With MACE-MPA-0 (machine-learned potential), we obtain for Ag substituting for Cu in Cu2CdGeTe4 (I-42m) (1 in 8) an energy of substitution of 0.1 eV.

Calculations on a neutral missing magnesium atom (6-fold site) in Mg5PdZn2 (#69) (32-atom simulation cell) with v2-sregTM yield an electronic density of states near the Fermi level (within about 0.4 eV) of 0.348 states/eV per atom.

Calculations on Cs3Rb2AuBi2 (#166) with PET-OMat-S (machine-learned potential) yield a frequency of the lowest Γ-point optical mode (negative values denote imaginary frequencies) of 21.77 cm⁻¹.

With PBEsol+DMFT, we obtain for Ta4Mo4S2Se13I (#8) a largest screened d-shell local moment in the paramagnetic phase of 0.194 μ_B and a maximum instantaneous local moment of a d shell of 1.781 μ_B.

Calculations on Sc3NiCu2 (#65) with MACE-MPA-0 (machine-learned potential) yield an E_form of -0.4 eV per atom.

Calculations on a 2D form of ilmenite SnTiO3 (1 monolayer) with rVV10 yield a conduction band minimum below the vacuum level of 3.2 eV.

Calculations on a neutral missing barium atom in Ba2SrAu6 (#162) (27-atom simulation cell) with r2SCAN+D4 (remark: doubtful: the average over energy may be far from the value at the Fermi level itself, and can even change the other way) yield an electronic density of states near the Fermi level (within about 0.4 eV) of 0.269 states/eV per atom.

With r2SCAN+rVV10, we obtain for sulfur incorporated on the oxygen sublattice in SrCu2O2 (#141) (1 of 20 replaced) (remark: doubtful: it includes the strain energy of another functional's geometry) an energy of substitution of 1.7 eV.

Calculations on nickel tungstate (#14) with r2SCAN+SOC yield a net magnetization of 0.3 μ_B/atom.

Calculations on CoNi3Cu2 (#31) with EAM (force field) yield a frequency of the lowest Γ-point optical mode (negative values denote imaginary frequencies) of 61.77 cm⁻¹.

Calculations on a neutral missing rubidium atom (16-fold site) in Rb5Hg19 (#87) (24-atom simulation cell) with v2-sregTM yield an electronic density of states near the Fermi level (within about 0.4 eV) of 0.353 states/eV per atom.

Calculations on the (100) surface of In2TeMoO8 (#65) (10.1 Å thick) with r2SCAN yield a specific surface energy of 1.5 J m-2.

With PBEsol, we obtain for RuCo4Ni2 (#107) an average volume per atom of 11 A^3/atom.

With HSE06, we obtain for Ga6P5As (#5) an average volume per atom of 21 A^3/atom.

Calculations on ordered Al0.4Ga0.6P (#44) with r2SCAN yield a directionally averaged hole effective mass (harmonic mean) of 0.280 m_e.

Calculations on Mo3SnS7Te (#156) with LDA yield an electronic density of states near the Fermi level (within about 0.4 eV) of 0.102 states/eV per atom.